Crystal  Space group  Functional  Magnetic moment per atom [μ_B/atom]
Ir$_{3}$La$_{3}$Si$_{2}$  Pnma, No. 62  r²SCAN  0.00